Computed values

compound  symmetry  experimental value  theory  E_form [eV per atom]
Ti₅Be₄B₈O₂₆  I-4, #82  -  r2SCAN+U  -2.9
Hf₇CeO₁₆  P-1, #2  -  r2SCAN  -3.8
TaAlCa₂N₄  I-4, #82  -  HSE06  -1.2
Cd₉Nb₇Zr₂  P4/mmm, #123  -  r2SCAN  0.0
magnesium diiodide  P4₂/mnm, #136  MgI2 (P-3m1): formation enthalpy = -86 kcal/mol (298 K)  r2SCAN  -1.2
Pb₂Sr  P-3m1, #164  -  r2SCAN  -0.5
copper chromium thiophosphate  P2₁/c, #14  -  r2SCAN+rVV10  -0.5
AgRb₂I  P4/mmm, #123  -  r2SCAN+rVV10  -0.7
half-Heusler zirconium nickel stannide  -  -  r2SCAN+rVV10  -0.8
Sn₃Y₂Te₆  C2/m, #12  -  r2SCAN+rVV10  -0.9
CuBiPbTeSe₂  Pnma, #62  -  HSE06  -0.3
V₃C₂P  P6₃/mmc, #194  -  r2SCAN  -0.7